CuSiO3 in Pmma, Al substituting for Si, 8.33% Al; PBEsol+DMFT (remark: not the ground state); long-time d-shell moment in the paramagnet (maximum over sites): 0.849 μB; largest unscreened (instantaneous) d-shell local moment: 0.934 μB
antimony phosphide in P-1, neutral vacancy on the Sb sublattice (V(Sb)), 36-atom simulation cell; r2SCAN+D3(BJ) (remark: doubtful: the cells may differ in a second way, such as a distortion that only some of them made, so their differences needn't come from the stated change); density of states within about 0.4 eV of the Fermi energy: 0.141 states/eV per atom
YNi2In in R-3m, (11-20) surface, 4.4 Å film; r2SCAN meta-GGA; electron work function: 3.0 eV
Y3PtIn3Sn2 in P-62m, (10-10) surface, 6.5 Å film; DFT (PBEsol); surface energy per unit area: 0.9 J/m^2
CrCoP in Pnma, (010) facet, 3.5 Å thick; PET-OMat-S (machine-learned potential); surface energy per unit area: 2.4 J/m^2
Mo4Pt3Ag in Cmm2, neutral Mo antisite on the Ag site (Mo(Ag)), 32-atom supercell, elemental reference states; DFT (PBEsol); energy of formation: -1.2 eV
Ti2Se3 in R-3c, (10-11) facet, 5.2 Å thick; r2SCAN+SOC; ionization potential: 5.0 eV
V8AlGe2 in C2/m; HISS; calculated band-gap energy: 0.0 eV
PtGaGe in F-43m; r2SCAN meta-GGA; density of states within about 0.2 eV of the Fermi energy: 0.317 states/eV per atom; mean magnitude of the group velocity on the Fermi surface: 9.688 10⁵ m/s
Ga3NPSb in C2, substitutional Se impurity at the Sb site (Se(Sb)), site fraction 1/5; r2SCAN+SOC; substitutional energy: -1.4 eV
K2Li3AgV2O8 in P-4; HSE06 hybrid DFT (remark: doubtful); hole effective mass (harmonic mean over directions): 5.185 m₀
Pd7Al3 in C2/m; r2SCAN meta-GGA; cell length a: 13.59 angstrom; lattice constant b: 4.054 angstrom; cell parameter along the c axis: 5.415 angstrom; ρ_calc: 9.507 g/cm3; average nearest-neighbour interatomic distance: 2.536 angstrom; conventional unit-cell parameter β: 104.8 deg
TiTaO4 in P2/c, (001) surface, 7.5 Å film; HSE06 hybrid DFT (remark: doubtful); calculated band-gap energy: 1.4 eV
Fe4Co5 in I4/mmm; EV93; density of states within about 0.2 eV of the Fermi energy: 0.765 states/eV per atom; degree of spin polarisation around E_F: -64.94 %; largest local spin magnetic moment μ_spin: 2.733 μB
Ni2In3Sn in Pn-3m; HSE06 hybrid DFT; calculated band-gap energy: 0.0 eV
Sr2Ga2Al in C2/m, (010) facet, 9.2 Å thick; MACE-MPA-0 (machine-learned potential); surface energy per unit area: 0.7 J/m^2
MgCdZnS3 in P63mc, (10-10) facet, 3.4 Å thick; HSE06 hybrid DFT; calculated smallest direct gap: 2.371 eV
Ca4AuAg2 in R-3m, substitutional Pt impurity at the Ag site (Pt(Ag)), site fraction 1/8; HSE12s; density of states within about 0.4 eV of the Fermi energy: 0.569 states/eV per atom
K2MgGeS4 in C2; WC; m_e*: 0.37 m₀
Ti2Nb2CN3 in P4/mmm, (110) facet, 4.3 Å thick; r2SCAN+D3(BJ); surface energy per unit area: 1.9 J/m^2
ordered In0.75Ga0.25Te0.5Se0.5 in P3m1, substitutional Bi impurity at the Se site (Bi(Se)) (site 4 of 4), site fraction 1/12; r2SCAN+rVV10 (remark: doubtful); net spin magnetic moment per cell: 0.488 μB; largest local spin magnetic moment μ_spin: 0.081 μB
Po in Pm-3m, (110) surface, 11.7 Å film; DFT (PBEsol) (remark: doubtful); density of states within about 0.2 eV of the Fermi energy: 0.518 states/eV per atom
Pb4Sn3S7 in R3m; r2SCAN meta-GGA; ΔE_f: -0.6 eV per atom
Chevrel-phase LaMo6Se8, substitutional Br impurity at the Se site (Br(Se)) (4-fold site), site fraction 1/16; DFT-LDA (remark: doubtful: it includes the strain energy of another functional's geometry); substitutional energy: 0.0 eV